Computed values

r2SCAN meta-GGA gives phosphorus at the oxygen position in rhombohedral BFO (substitution level 1/18) a calculated widest gap near the Fermi level of 0.227 eV and a calculated gap between filled and empty levels of 0.000 eV.
GGA-PBE gives a neutral O vacancy in MgCr2O4 (space group I41/amd) (28-atom cell, from the pure elements) (remark: doubtful: it includes the strain energy of another functional's geometry) a formation energy of 5.0 eV.
GGA-PBE gives NaLi5S6 (space group Amm2) (remark: doubtful: it includes the strain energy of another functional's geometry) an energy of mixing from NaS and LiS in the P-62m structure of 20.45 meV/atom.
r2SCAN meta-GGA gives silicon at the nitrogen position (site 1 of 2) in monoclinic AsGa5N2P2 (space group No. 8) (substitution level 1/6) a lattice constant a of 6.328 Å, a lattice constant b of 3.654 Å, a lattice constant c of 15.38 Å, a mean distance from the doped site to its 4 nearest neighbours of 2.385 Å and a change in volume per atom of 3.556 %.
HSE06+D3(BJ)-ATM predicts that tetragonal O2Sc2Se (space group No. 139) has a calculated widest gap near the Fermi level of 1.960 eV and a calculated gap between filled and empty levels of 1.960 eV.
GGA-PBEsol gives YCu4Al8 (space group Immm) a lattice constant a of 5.087 Å, a lattice constant b of 8.719 Å and a lattice constant c of 8.719 Å.
DFT-LDA predicts that a free-standing 2D crystal of trigonal ordered GaSe0.5S0.5 (space group No. 164) (1L nanosheet) has a cleavage energy of 0.1 J/m².
r2SCAN meta-GGA predicts that N substituting for O (site 1 of 8) in MoCr3O8 (space group Pm) (6.25% N) (remark: doubtful: the cells may differ in a second way, such as a distortion that only some of them made, so their differences needn't come from the stated change) has a density of states within about 0.4 eV of the Fermi level of 0.260 states/eV per atom, a spin polarisation near the Fermi level of 75.02 %, a net spin moment of the cell of 13.09 μB and a largest spin moment on one atom of 2.104 μB.